formula	symmetry	observed	theory	calculated Eg [eV]
Co2Ge	#62	Co2Ge (hexagonal, P63/mmc): band gap = 0 eV (metallic, no gap)	r2SCAN+rVV10	0.00